Task: estimate the r2SCAN on r2SCAN+rVV10 geometries result for a surface Ir atom (bonded to 9 Ir, and to N of the adsorbate; 0.3 Å above the adsorbate-free surface's top heavy atom) beside reacted NF3 (split into FN (on Ir) and 2 × F (on Ir)) on clean Ir(111) (coverage 0.98 per nm²) (remark: other products may be lower).
Answer: ground-state q_Bader(Ir) 0.31 e and q_Bader(Ir) with the core hole (hole charge included) 0.14 e